[r²SCAN+rVV10] clean (110) surface of tungsten, tetrakis(dimethylamido)hafnium adsorbed on a full inhibitor layer of dichlorodimethylsilane (bound by SiMe2Cl2 → SiC2H6* + 2 Cl*; 2.0 per nm²), 1.48 nm² supercell (remark: the inhibitors move aside, over an unknown barrier): d_min(H_molecule–W_surface) = 2.26 Å, Δz of the precursor's Hf from the undisturbed layer's top heavy atom, positive above it = 2.0 Å, net Bader charge on the adsorbed molecule = 0.05 e